DFT results

With r2SCAN on HSE06 geometries, we obtain for the Mg_Ga-Ca_Ga complex in gallium(III) nitride (charge -1, spin 1/2, about Cs symmetry, nucleus: Ga with 4 N at 1.94 to 1.95 Å, 3.35 Å from the atom with the most spin) (remark: the isotropic part lacks core polarization; in a test radical the isotropic part was over 25% off the all-electron value) an isotropic ⁶⁹Ga hyperfine coupling a of -11.7 MHz and an axial ⁶⁹Ga hyperfine coupling b (A∥ = a + 2b) of 0.56 MHz.